Simulation summary

reaction SeH(NCO)(g) + e⁻ → Se(NCO)⁻(g) + H(g) by CCSD(T)//ωB97X-D3(BJ) (remark: not checked against measurements) → thermochemical threshold at 0 K 0.38 eV